{"formula": "Cs₂VF₄", "sg": "I4/mmm", "case": "(001) facet, 21.9 Å film", "xc": "r2SCAN+D3(BJ)-ATM", "remark": "not the ground state", "ionization energy [eV]": 0.90}